Relaxed structures from a DFT study of the recoil ejection of Cu from the surface of initially bare Cu(111), then modified (added O: 4.6 per nm²)

They can include metastable forms, forms that only their symmetry keeps from distorting, and reference structures, such as a clean host or a free molecule. Many lattices were held, and may come from another functional. Learned potentials proposed many of the starting structures, and made any amorphous part.

A slab (60 Cu and 3 O atoms), relaxed in r2SCAN with the first 24 atoms held:
63
Lattice="8.7209 0 0 -4.3605 7.5525 0 0 0 23.3" pbc="T T F"
Cu 2.907 0 2
Cu 7.267 0 2
Cu 0.727 1.259 2
Cu 5.087 1.259 2
Cu -1.454 2.518 2
Cu 2.907 2.518 2
Cu 0.727 3.776 2
Cu 5.087 3.776 2
Cu -1.454 5.035 2
Cu 2.907 5.035 2
Cu -3.634 6.294 2
Cu 0.727 6.294 2
Cu 1.454 0 4.056
Cu 5.814 0 4.056
Cu -0.727 1.259 4.056
Cu 3.634 1.259 4.056
Cu 1.453 2.518 4.056
Cu 5.814 2.518 4.056
Cu -0.727 3.776 4.056
Cu 3.634 3.776 4.056
Cu -2.907 5.035 4.056
Cu 1.453 5.035 4.056
Cu -0.727 6.294 4.056
Cu 3.634 6.294 4.056
Cu 0.003 0.005 6.115
Cu 2.172 1.258 6.116
Cu 6.54 1.258 6.111
Cu 0.003 2.51 6.116
Cu 4.364 2.523 6.115
Cu 2.18 3.776 6.111
Cu 6.533 3.775 6.116
Cu 0.003 5.04 6.115
Cu 4.364 5.027 6.116
Cu -2.181 6.293 6.111
Cu 2.172 6.293 6.116
Cu 0.003 7.545 6.116
Cu 7.26 0.001 8.153
Cu 0.723 1.252 8.247
Cu 5.092 1.253 8.153
Cu 2.899 2.519 8.153
Cu 7.262 2.508 8.154
Cu 0.732 3.77 8.153
Cu 5.083 3.77 8.247
Cu -1.461 5.036 8.153
Cu 2.901 5.025 8.154
Cu -3.629 6.288 8.153
Cu 0.723 6.287 8.247
Cu -1.459 7.543 8.154
Cu 3.629 1.251 10.106
Cu -0.732 3.768 10.106
Cu 3.629 6.286 10.106
Cu 1.419 0.031 10.293
Cu -0.686 1.245 10.292
Cu 1.418 2.456 10.293
Cu 5.779 2.548 10.293
Cu 3.675 3.762 10.292
Cu 5.778 4.974 10.293
Cu 1.419 5.066 10.293
Cu -0.686 6.28 10.292
Cu 1.418 7.491 10.293
O 6.531 1.245 11.388
O 2.17 3.762 11.388
O -2.19 6.28 11.389
